Within harmonic transition-state theory on optB88-vdW//rev-vdW-DF2, the reaction Ni(CH₂CHCH₂)₂* → Ni(CH₂CHCH₂)* + CH₂CHCH₂* on Al/Ni-terminated NiAl(110) precovered with 5.3 C₂H₅ per nm² (surface cell area 0.94 nm²) (remark: the same calculation in rev-vdW-DF2 missed its lab check on clean surfaces' barriers; the layer has a lower arrangement that the search missed; the layer rearranges into a higher form than its reference, and a lower one may exist; may be too fast, as any rise to the separated fragments isn't counted) is found to have a log10 of the rate constant of the forward reaction in s⁻¹ at 200 °C of -5.8, a log10 of the rate constant of the forward reaction in s⁻¹ at 300 °C of -2.7, a log10 of the rate constant of the forward reaction in s⁻¹ at 400 °C of -0.5 and a log₁₀ of the reaction probability per gas-surface collision at 300 °C, without blocking by the layer of -14.6. Ir(cyclo-C(CHCH₃)CHCHCHCH)* → Ir* + cyclo-C(CHCH₃)CHCHCHCH* on Ir(211) was studied in harmonic transition-state theory on r²SCAN+rVV10//rev-vdW-DF2 (remark: the same calculation in rev-vdW-DF2 missed its lab check on barriers; an adsorbate's ring lies on the surface, and has nearly left its metal; the saddle has no imaginary mode on a rigid slab), where its log10 of the rate constant of the forward reaction in s⁻¹ at 200 °C equals 1.8, its log10 of the rate constant of the forward reaction in s⁻¹ at 300 °C equals 3.8 and its log10 of the rate constant of the forward reaction in s⁻¹ at 400 °C equals 5.1. Within harmonic transition-state theory on RPBE//rev-vdW-DF2, the reaction Al(CH3)2Cl2* + TiCl3* → Ti(CH3)Cl3* + Al(CH3)Cl2* on Al-terminated Al3Ti(110) (remark: the barrier may be too low, as DFT didn't follow the whole path; only an estimate, as no saddle converged) is found to have a 200 °C forward rate constant per site at unit coverages, log10(k/s⁻¹) of 1.4, a 300 °C forward rate constant per site at unit coverages, log10(k/s⁻¹) of 3.1, a 400 °C forward rate constant per site at unit coverages, log10(k/s⁻¹) of 4.3 and a log10 of the reverse rate constant in s⁻¹ at 300 °C, per site at unit coverages of 2.2. the reaction Ni(cyclo[C(CHCH3)CHCHCHCH])(EtCp)* → Ni(EtCp)* + cyclo[C(CHCH3)CHCHCHCH]* on Ni-terminated δ-Ni2Si(100) (axes b < a < c) was studied in harmonic transition-state theory on optB88-vdW//rev-vdW-DF2 (remark: the same calculation in rev-vdW-DF2 missed its lab check on barriers; an adsorbate's ring lies on the surface, and has nearly left its metal; the saddle has no imaginary mode on a rigid slab; the barrier may be too low, as DFT didn't follow the whole path), where its log10 of the rate constant of the forward reaction in s⁻¹ at 200 °C equals 7.0, its log10 of the rate constant of the forward reaction in s⁻¹ at 300 °C equals 8.0 and its log10 of the rate constant of the forward reaction in s⁻¹ at 400 °C equals 8.7. Within harmonic transition-state theory on rev-vdW-DF2, Al(N(CH₃)₂)(Me-amd)* → Al(N(CH₃)₂)* + Me-amd* on the Al/Ru-terminated RuAl(110) surface (Me-amd: N,N'-dimethylacetamidinate) (remark: this method missed its lab check on barriers) is found to have a log10 of the rate constant of the forward reaction in s⁻¹ at 200 °C of 6.1, a log10 of the rate constant of the forward reaction in s⁻¹ at 300 °C of 7.2, a log10 of the rate constant of the forward reaction in s⁻¹ at 400 °C of 8.0 and a log10 of the reverse rate constant in s⁻¹ at 300 °C, per site at unit coverages of 9.8. the reaction ScCp3* → Sc(cyclo[CCHCHCHCH])Cp2* + H* on Al/Sc-terminated Al3Sc(111) precovered with 2.5 CH3CH(CH2)CH3 per nm² (surface cell area 2.03 nm²) was studied in harmonic transition-state theory on optB88-vdW//rev-vdW-DF2 (remark: the same calculation in rev-vdW-DF2 missed its lab check on clean surfaces' barriers; may be too fast, as any rise to the separated fragments isn't counted), where its log10 of the rate constant of the forward reaction in s⁻¹ at 200 °C equals 9.1, its log10 of the rate constant of the forward reaction in s⁻¹ at 300 °C equals 9.6 and its log10 of the rate constant of the forward reaction in s⁻¹ at 400 °C equals 10.0. Within harmonic transition-state theory on RPBE//rev-vdW-DF2, Ni(CO)₄* → Ni(CO)₃* + CO* on Si-terminated NiSi₂(111) with 5.2 CO nm⁻² preadsorbed (surface cell area 1.15 nm²) (remark: the surface itself rearranges; may be too fast, as any rise to the separated fragments isn't counted; the reactant is unbound in this method, so this means little) is found to have a log10 of the rate constant of the forward reaction in s⁻¹ at 200 °C of -2.9, a log10 of the rate constant of the forward reaction in s⁻¹ at 300 °C of -0.4 and a log10 of the rate constant of the forward reaction in s⁻¹ at 400 °C of 1.4. the reaction SiF2I* → SiF2* + I* on Co/Si-terminated CoSi2(110) was studied in harmonic transition-state theory on r²SCAN+rVV10//rev-vdW-DF2 (remark: the same calculation in rev-vdW-DF2 missed its lab check on barriers), where its log10 of the rate constant of the forward reaction in s⁻¹ at 200 °C equals 12.8, its log10 of the rate constant of the forward reaction in s⁻¹ at 300 °C equals 12.8, its log10 of the rate constant of the forward reaction in s⁻¹ at 400 °C equals 12.8 and its log10 of the reverse rate constant in s⁻¹ at 300 °C, per site at unit coverages equals 11.8. Within harmonic transition-state theory on rev-vdW-DF2, the reaction RuF* → Ru* + F* on Ru/Si-terminated CsCl-type RuSi(110) precovered with 4.1 F per nm² (0.97 nm² cell) (remark: this method missed its lab check on clean surfaces' barriers; the surface itself rearranges) is found to have a log10 of the rate constant of the forward reaction in s⁻¹ at 200 °C of 2.9, a log10 of the rate constant of the forward reaction in s⁻¹ at 300 °C of 4.6, a log10 of the rate constant of the forward reaction in s⁻¹ at 400 °C of 5.7 and a log10 of the reverse rate constant in s⁻¹ at 300 °C, per site at unit coverages of 6.5. the elementary step SiFI* → SiI* + F* on the Si-terminated (210) surface of HfSi (cell with b < c < a) was studied in harmonic transition-state theory on optB88-vdW//rev-vdW-DF2 (remark: the same calculation in rev-vdW-DF2 missed its lab check on barriers), where its log10 of the rate constant of the forward reaction in s⁻¹ at 200 °C equals 10.3, its log10 of the rate constant of the forward reaction in s⁻¹ at 300 °C equals 10.8, its log10 of the rate constant of the forward reaction in s⁻¹ at 400 °C equals 11.1 and its log10 of the reverse rate constant in s⁻¹ at 300 °C, per site at unit coverages equals 7.6. Within harmonic transition-state theory on RPBE//rev-vdW-DF2, SiCl₄* dissociation to SiCl₃* + Cl* on the Si-terminated (011) surface of MnP-type RhSi, axes ordered b < a < c, with a precoverage of 12.6 Si per nm² (surface cell area 1.58 nm²) (remark: the search may have missed a lower arrangement of the layer; the saddle is mainly another motion than the bond's breaking; may be too fast, as any rise to the separated fragments isn't counted; the reactant is unbound in this method, so this means little) is found to have a log10 of the rate constant of the forward reaction in s⁻¹ at 200 °C of 3.3, a log10 of the rate constant of the forward reaction in s⁻¹ at 300 °C of 4.9 and a log10 of the rate constant of the forward reaction in s⁻¹ at 400 °C of 6.0. Within harmonic transition-state theory on rev-vdW-DF2, the reaction Ni(iPr-amd)2* → Ni(iPr-amd)* + iPr-amd* on Ni/Si-terminated NiSi(111) precovered with 2.6 Si per nm² (1.54 nm² cell, iPr-amd: N,N'-diisopropylacetamidinate) (remark: this method missed its lab check on clean surfaces' barriers; the surface itself rearranges; the layer rearranges into a higher form than its reference, and a lower one may exist; the path may rise further; only an estimate, as no saddle converged; may be too fast, as any rise to the separated fragments isn't counted) is found to have a log10 of the rate constant of the forward reaction in s⁻¹ at 200 °C of -3.4, a log10 of the rate constant of the forward reaction in s⁻¹ at 300 °C of -0.4 and a log10 of the rate constant of the forward reaction in s⁻¹ at 400 °C of 1.7. the reaction Ru(PhEt)(chd)* + O* → Ru(PhEt)* + cyclo[CH(O)CH2CH2CHCHCH]* on Ru(0001) precovered with 5.0 O per nm² (1.59 nm² cell, PhEt: ethylbenzene, chd: 1,3-cyclohexadiene) was studied in harmonic transition-state theory on RPBE//rev-vdW-DF2 (remark: the barrier may be too high, as the path starts above the reactants' lowest state; the path may rise further; only an estimate, as no saddle converged; may be too fast, as any rise to the separated fragments isn't counted), where its 200 °C forward rate constant per site at unit coverages, log10(k/s⁻¹) equals -13.4, its 300 °C forward rate constant per site at unit coverages, log10(k/s⁻¹) equals -8.4 and its 400 °C forward rate constant per site at unit coverages, log10(k/s⁻¹) equals -4.8. Within harmonic transition-state theory on rev-vdW-DF2, the reaction AlCpI2* → AlI2* + (Cp)* on Al/Ir-terminated IrAl(110) (remark: this method missed its lab check on barriers; an adsorbate's ring lies on the surface, and has nearly left its metal; further bonds break past the saddle) is found to have a log10 of the rate constant of the forward reaction in s⁻¹ at 200 °C of 5.8, a log10 of the rate constant of the forward reaction in s⁻¹ at 300 °C of 7.2 and a log10 of the rate constant of the forward reaction in s⁻¹ at 400 °C of 8.1. Within harmonic transition-state theory on r²SCAN+rVV10//rev-vdW-DF2, the reaction Pt(CH3)3(Cp)* → Pt(cyclo[CCHCHCHCH])(CH3)3* + H* on Pt(111) (remark: the same calculation in rev-vdW-DF2 missed its lab check on barriers; the barrier may be too low, as DFT didn't follow the whole path) is found to have a log10 of the rate constant of the forward reaction in s⁻¹ at 200 °C of 7.3, a log10 of the rate constant of the forward reaction in s⁻¹ at 300 °C of 8.3, a log10 of the rate constant of the forward reaction in s⁻¹ at 400 °C of 9.0 and a log10 of the reaction probability per incident gas molecule at 300 °C of 0.0. Within harmonic transition-state theory on r²SCAN+rVV10//rev-vdW-DF2, the reaction AlI3* → AlI2* + I* on Al-terminated γ-TiAl(110) precovered with 17.5 F per nm² (surface cell area 1.37 nm²) (remark: the same calculation in rev-vdW-DF2 missed its lab check on clean surfaces' barriers; the surface itself rearranges; the layer rearranges into a higher form than its reference, and a lower one may exist; it may split as it lands; the layer has a lower arrangement that the search missed; the layer rearranges into a lower form than its reference; the search may have missed a lower arrangement of the layer; may include a further rebuilding of the surface; the path may rise further; only an estimate, as no saddle converged; the slab's lower magnetic state isn't used; may be too fast, as any rise to the separated fragments isn't counted) is found to have a log10 of the rate constant of the forward reaction in s⁻¹ at 200 °C of 9.2, a log10 of the rate constant of the forward reaction in s⁻¹ at 300 °C of 9.7 and a log10 of the rate constant of the forward reaction in s⁻¹ at 400 °C of 10.0. the reaction Al(CH3CH(CH2)CH3)(hfac)* → Al(hfac)* + CH3CH(CH2)CH3* on Al/Cu-terminated θ-CuAl2(101) (hfac: hexafluoroacetylacetonate) was studied in harmonic transition-state theory on r²SCAN+rVV10//rev-vdW-DF2 (remark: the same calculation in rev-vdW-DF2 missed its lab check on barriers), where its log10 of the rate constant of the forward reaction in s⁻¹ at 200 °C equals 4.9, its log10 of the rate constant of the forward reaction in s⁻¹ at 300 °C equals 6.3, its log10 of the rate constant of the forward reaction in s⁻¹ at 400 °C equals 7.3 and its log10 of the reverse rate constant in s⁻¹ at 300 °C, per site at unit coverages equals 9.0. the reaction Rh(EtCp)(CO)2* → Rh(CO)2* + (EtCp)* on Rh(111) precovered with 1.3 (EtCp) per nm² (1.57 nm² cell) was studied in harmonic transition-state theory on rev-vdW-DF2 (remark: this method missed its lab check on clean surfaces' barriers; only an estimate, as no saddle converged; may be too fast, as any rise to the separated fragments isn't counted), where its log10 of the rate constant of the forward reaction in s⁻¹ at 200 °C equals 2.7, its log10 of the rate constant of the forward reaction in s⁻¹ at 300 °C equals 4.4, its log10 of the rate constant of the forward reaction in s⁻¹ at 400 °C equals 5.6 and its log₁₀ of the reaction probability per gas-surface collision at 300 °C, without blocking by the layer equals 0.0. the dissociation of adsorbed SiH₂I₂ into adsorbed SiHI₂ and H on the Br-covered, Si-terminated TaSi₂(101̄2) surface (7.9 Br nm⁻²) (surface cell area 1.53 nm²) was studied in harmonic transition-state theory on optB88-vdW//rev-vdW-DF2 (remark: the same calculation in rev-vdW-DF2 missed its lab check on clean surfaces' barriers; the surface itself rearranges; an adsorbed state may be short-lived; it may split as it lands; the layer has a lower arrangement that the search missed; the layer rearranges into a higher form than its reference, and a lower one may exist; may include a further rebuilding of the surface; the barrier may be far too high, as the top wasn't joined to the reactant; no saddle, as the path falls straight to the products), where its log10 of the rate constant of the forward reaction in s⁻¹ at 200 °C equals -12.3, its log10 of the rate constant of the forward reaction in s⁻¹ at 300 °C equals -8.0 and its log10 of the rate constant of the forward reaction in s⁻¹ at 400 °C equals -5.0. dissociation of adsorbed cyclo[CH₂CH₂CH₂CH₂CH₂CH₂] into cyclo[CH₂CH₂CH₂CH₂CH₂CH]* and H* on Si/Ti-terminated Ti₅Si₃(0001) was studied in harmonic transition-state theory on rev-vdW-DF2 (remark: this method missed its lab check on barriers; the program warned about an electronic state), where its log10 of the rate constant of the forward reaction in s⁻¹ at 200 °C equals 8.3, its log10 of the rate constant of the forward reaction in s⁻¹ at 300 °C equals 8.9, its log10 of the rate constant of the forward reaction in s⁻¹ at 400 °C equals 9.4, its log10 of the reverse rate constant in s⁻¹ at 300 °C, per site at unit coverages equals -5.5 and its log10 of the reaction probability per incident gas molecule at 300 °C equals -0.7. Mo((CH₃)₃CN)2Cl₂(ads) → Mo(CH₃C(CH₂)(CH₃)N)((CH₃)₃CN)Cl₂(ads) + H(ads) on the Mo(110) surface precovered with 11.4 O atoms per nm² (surface cell area 1.75 nm²) was studied in harmonic transition-state theory on rev-vdW-DF2 (remark: this method missed its lab check on clean surfaces' barriers; the layer rearranges into a higher form than its reference, and a lower one may exist; it may split as it lands; the layer has a lower arrangement that the search missed; the barrier may be too high, as the path starts above the reactants' lowest state; may be too fast, as any rise to the separated fragments isn't counted), where its log10 of the rate constant of the forward reaction in s⁻¹ at 200 °C equals -2.0, its log10 of the rate constant of the forward reaction in s⁻¹ at 300 °C equals 0.7 and its log10 of the rate constant of the forward reaction in s⁻¹ at 400 °C equals 2.7. Within harmonic transition-state theory on optB88-vdW//rev-vdW-DF2, the reaction Sc(Me-amd)Cp2* + H* → Sc(Me-amd)(Cp)* + CpH* on Sc/Si-terminated ScSi(010) (axes c < a < b) (Me-amd: N,N'-dimethylacetamidinate) (remark: the same calculation in rev-vdW-DF2 missed its lab check on barriers; an adsorbate's ring lies on the surface, and has nearly left its metal; the path may rise further; only an estimate, as no saddle converged) is found to have a 200 °C forward rate constant per site at unit coverages, log10(k/s⁻¹) of -9.8, a 300 °C forward rate constant per site at unit coverages, log10(k/s⁻¹) of -5.8 and a 400 °C forward rate constant per site at unit coverages, log10(k/s⁻¹) of -2.9. the reaction Si(CH3)3(OCH(CH2N(CH3)2)(CH3))* → dmap* + Si(CH3)3* on Ni(111) (dmap: 1-dimethylamino-2-propoxide) was studied in harmonic transition-state theory on rev-vdW-DF2 (remark: this method missed its lab check on barriers), where its log10 of the rate constant of the forward reaction in s⁻¹ at 200 °C equals -3.0, its log10 of the rate constant of the forward reaction in s⁻¹ at 300 °C equals -0.5, its log10 of the rate constant of the forward reaction in s⁻¹ at 400 °C equals 1.3, its log10 of the reverse rate constant in s⁻¹ at 300 °C, per site at unit coverages equals -1.9 and its log10 of the reaction probability per incident gas molecule at 300 °C equals -7.3. Within harmonic transition-state theory on rev-vdW-DF2, AlI₃* + NiCl₂* → AlClI₃* + NiCl* on Ni₂Al₃(101̄1) (Al termination) (remark: this method missed its lab check on barriers; further bonds break past the saddle) is found to have a 200 °C forward rate constant per site at unit coverages, log10(k/s⁻¹) of 1.2, a 300 °C forward rate constant per site at unit coverages, log10(k/s⁻¹) of 3.2 and a 400 °C forward rate constant per site at unit coverages, log10(k/s⁻¹) of 4.6.